{"formula": "LuSeCl", "sg": "Pmmn, #59", "xc": "r²SCAN+D3(BJ)", "volume [Å^3/atom]": 27.1}